Formula  Space group  System  Functional  Remark  Enthalpy of formation [eV/atom]
MgCdZn2Se4  #25  -  r2SCAN  -  -0.97
Ni2GaSiGe2  P1  -  HSE06  doubtful: it includes the strain energy of another functional's geometry  -0.27
Cs2SnGeI6  #160  2/2 superlattice  PBEsol  -  -1.09
SrLaLiSTe2  #63  -  PET-OMat-S (machine-learned potential)  -  -1.63